Q: What does DD-r2SCAN give for Pt on Ga's site in zinc-blende GaP (F-43m) (in its lowest form at each charge) (remark: the spin is unsure; not checked against measurements)?
A: The defect relaxation volume in charge state +1 at E_F = E_VBM is -1.6 Å³, the charge-state +1 relaxation volume, Fermi level pinned to the conduction band edge is -4.5 Å³, the biaxial strain coefficient of the defect formation energy ((001) plane, tensile positive), lowest value over all orientations, charge state +1, Fermi energy at the valence-band edge is -55 meV/%, the upper bound over defect orientations of the formation energy change per unit tensile biaxial strain in the (001) plane, charge +1, Fermi level at VBM is 142 meV/%, the strain derivative of the defect formation energy for uniaxial stress along [110] (tensile strain positive), charge state +1, E_F at the VBM, minimum over defect orientations is -27 meV/% and the formation energy change per unit tensile strain under [110] uniaxial stress, highest value over orientations, q = +1, E_F at the valence band maximum is 70 meV/%.

Task: estimate the PBE0-D3(BJ)/SMD//B3LYP-D4 with no outer waters and a literature proton hydration energy result for the acid dissociation [Sn(NH2OH)(H2O)4]²⁺ ⇌ [Sn(NH2OH)(OH)(H2O)2]⁺ + H2O + H⁺ in water (ligand, in any protonation state: hydroxylamine) (remark: the same calculation in ωB97M-V/SMD missed its lab check; the method's mean absolute error on like measurements is 4.1 log units).
Answer: ionisation constant pKa at 25 °C 0.1

Task: estimate the ωB97X-D3(BJ) result for the reactant complex (RC) for the ligand-exchange reaction Mo(CH3)3Cl2 + Al(CH3)3 → Mo(CH3)4Cl + Al(CH3)2Cl in the gas phase (S = 1/2).
Answer: molar entropy at 298 K and 1 bar referenced to the isolated reactants -156.7 J/(mol K), q_Hirshfeld (first reactant fragment) 0.26 e and integrated spin density on the atoms of reactant 1 0.99

Q: What does PBEsol ΔSCF on r2SCAN+rVV10 geometries give for a surface Co atom (bonded to 7 Si, and to Hf of the adsorbate; 0.5 Å below the adsorbate-free surface's top heavy atom) beside intact adsorbed HfI4 on bare CoSi2(111), ending in a Si-Co-Si trilayer (coverage 0.91 per nm²) (remark: its lab check passed, but had no case like this; at best metastable, as a reacted form is lower)?
A: The cobalt 2p3/2 core-electron binding energy shift (ΔCEBE) from the same level in the substrate is 0.17 eV.